Calculated properties

With PBEsol, we obtain for strontium niobium titanium oxide (Sr2NbTiO6) (#123) a formation energy of -3.15 eV/atom.
Calculations on potassium hexafluorohafnate (K2HfF6) (#15) ((001) biaxial strain, ε = +2%) with LDA yield an atomic volume of 13.5 Å3/atom.
With PBE, we obtain for β-GaAlO3 (#12) (+1.5% [010] uniaxial strain) a unit-cell parameter a of 12.18 Å, a b of 3.072 Å, a lattice parameter c of 5.767 Å, a ρ_calc of 4.581 g/cc, a mean distance to the closest neighbouring atom of 1.824 Å and a shortest Ga–neighbor distance in the first coordination shell of 1.965 Å.
With PBE, we obtain for ordered GaTe0.5Se0.5 (#132) a ρ_calc of 5.460 g/cc, a mean distance to the closest neighbouring atom of 2.741 Å, a unit-cell parameter a of 8.048 Å and a lattice parameter c of 6.499 Å.
With PBE+D3(BJ), we obtain for ordered Al0.5In0.5CuO2 (#164) ((0001) biaxial strain, ε = -2.4%) (remark: without LO-TO splitting) a maximum zone-center phonon frequency (no LO-TO splitting) of 753 cm-1.
Calculations on Ni3SeO6 (#146) with r2SCAN (remark: not the ground state; doubtful: it includes the strain energy of another functional's geometry) yield a formation energy of -0.94 eV/atom.
Calculations on In4Sb3N (P-43m) with rVV10 yield a calculated band gap of 0.00 eV.
Calculations on TeMoO6 (#123) (pressure: 1.5 GPa) with PBEsol yield a volumetric change of -0.785 %.
Calculations on Pb2HfTiO6 (P4/mmm) with PBEsol (remark: doubtful) yield a formation energy of -2.42 eV/atom.
With MACE-MPA-0 (machine-learned potential), we obtain for a sheet of IrO2 (+1% biaxial strain in its plane) (remark: without LO-TO splitting) a maximum zone-center phonon frequency (no LO-TO splitting) of 484 cm-1.
With MACE-MPA-0 (machine-learned potential), we obtain for calcium hexaboride (CaB6) (#221) a lowest ω_opt(Γ) (< 0 if imaginary) of 90.04 cm-1.
With PBE, we obtain for ordered K0.5Na0.5Pt2Se1.5S1.5 (#8) a calculated smallest valence-to-conduction band gap at the same k-point of 0.991 eV.
With PBEsol, we obtain for PbBiFeTiO6 (#44) an electron effective mass of 1.44 m₀.
Calculations on Ba2Ni2Al intermetallic (#43) with PBE yield a unit-cell parameter a of 10.54 Å, a b of 15.37 Å and a lattice parameter c of 6.167 Å.
Calculations on Pd2GeIn (#21) (pressure: 5 GPa) with PBEsol yield a near-Fermi-level density of states (DOS, window half-width ≈ 0.2 eV) of 0.467 states/eV per atom and a mean magnitude of the group velocity on the Fermi surface of 5.968 10⁵ m/s.
Calculations on a sheet of HfSSe with vdW-DF-C09 (remark: without LO-TO splitting) yield a maximum zone-center phonon frequency (no LO-TO splitting) of 313 cm-1.